Task: estimate the WC result for Ir<sub>5</sub>V (Cmmm).
Answer: DOS near E<sub>F</sub> (about ±0.2 eV) 0.659 states/eV per atom

Task: estimate the GGA-PBEsol result for RuIr<sub>3</sub> (P4/mmm).
Answer: DOS near E<sub>F</sub> (about ±0.2 eV) 0.900 states/eV per atom, average Fermi velocity 6.414 10⁵ m/s, directionally averaged bare plasma frequency 9.906 eV, ω<sub>p</sub> (basal plane) 10.06 eV, free-carrier plasma energy in the c direction 9.592 eV and ρ<sub>0λ</sub> averaged over transport directions 4.003 10⁻¹⁶ Ω m²

Q: What does rVV10 give for HfZrNbTe6 (P3m1) (+0.8% biaxial strain in the (0001) plane)?
A: The DOS near E<sub>F</sub> (about ±0.2 eV) is 0.504 states/eV per atom, the strain energy is 0.825 meV atom⁻¹ and the average in-plane stress (tensile positive) is 0.633 GPa.

Q: What does N12 give for Bi<sub>2</sub>In<sub>4</sub>Sr (C2/m)?
A: The DOS near E<sub>F</sub> (about ±0.2 eV) is 0.504 states/eV per atom.

Task: estimate the vdW-DF-cx result for Sn<sub>2</sub>TiSe<sub>6</sub> (R-3).
Answer: DOS near E<sub>F</sub> (about ±0.2 eV) 0.498 states/eV per atom

Q: What does r²SCAN give for CdPtMg<sub>2</sub>Sr (I4mm) (with the lattice vectors of SrMg<sub>2</sub>PtIn)?
A: The DOS near E<sub>F</sub> (about ±0.2 eV) is 0.473 states/eV per atom, the directionally averaged bare plasma frequency is 5.104 eV, the ω<sub>p</sub> (basal plane) is 5.119 eV, the free-carrier plasma energy in the c direction is 5.074 eV, the ρ<sub>0λ</sub> averaged over transport directions is 14.40 10⁻¹⁶ Ω m² and the basal-plane resistivity scaling figure of merit (ρ<sub>0λ</sub>) is 13.98 10⁻¹⁶ Ω m².

Q: What does LDA (VWN) give for RhNb (P2/m)?
A: The DOS near E<sub>F</sub> (about ±0.2 eV) is 1.031 states/eV per atom.

Task: estimate the GGA-PBEsol result for Mo<sub>2</sub>LaSi<sub>2</sub>C (P4/mmm).
Answer: DOS near E<sub>F</sub> (about ±0.2 eV) 0.498 states/eV per atom, shear modulus (VRH average) 109.5 GPa, Hill-averaged Young's modulus 273.1 GPa, stiffness matrix element C11 405.3 GPa, stiffness matrix element C12 89.07 GPa and stiffness matrix element C13 86.25 GPa

Q: What does LDA give for Ti<sub>3</sub>TaC<sub>2</sub>N<sub>2</sub> (P4/mmm)?
A: The DOS near E<sub>F</sub> (about ±0.2 eV) is 0.359 states/eV per atom.

Task: estimate the SOGGA result for SnAuPd<sub>4</sub> (C2/m).
Answer: DOS near E<sub>F</sub> (about ±0.2 eV) 0.428 states/eV per atom

Q: What does HSE give for GaSc<sub>3</sub>O (Pm-3m)?
A: The DOS near E<sub>F</sub> (about ±0.2 eV) is 0.448 states/eV per atom.

Q: What does GGA-PBEsol give for Al<sub>4</sub>Ga<sub>3</sub>La (P4/mmm)?
A: The DOS near E<sub>F</sub> (about ±0.2 eV) is 0.415 states/eV per atom.